formula  space group  system  theory  result
SnTl₂F₂Cl₄  C2/m, No. 12  ε_biax = +1% in the (001) plane  r2SCAN+rVV10  longest Tl–X distance (X = first-shell neighbor) 2.906 Å; perpendicular strain ε⊥ along the (001) normal -1.116 %
thallium indium selenide (TlInSe)  C2/m, No. 12  ε_biax = +1% in the (001) plane  r²SCAN  longest Tl–X distance (X = first-shell neighbor) 3.473 Å